First-principles data

Compound  Space group  Case  Theory  Result
NaCl-type plutonium monotelluride  -  -  DFT-LDA  N(E) within ~0.2 eV of EF 4.231 states/eV per atom; average band velocity magnitude at EF 0.665 10⁵ m/s; spin polarization P close to the Fermi level 93.68 %; highest spin moment of any atom 5.212 μB
Rh2Cu2Zn3  R-3m  (0001) surface, 18.1 Å film  WC  N(E) within ~0.2 eV of EF 0.506 states/eV per atom
L12 Pt₃Cr  -  (111)-oriented surface, t_film = 6.7 Å  HSE06 hybrid DFT  N(E) within ~0.2 eV of EF 0.434 states/eV per atom; spin polarization P close to the Fermi level 25.96 %; highest spin moment of any atom 3.696 μB
orthorhombic InMg₂Ba₆  Fmmm, No. 69  -  r2SCAN meta-GGA  N(E) within ~0.2 eV of EF 0.917 states/eV per atom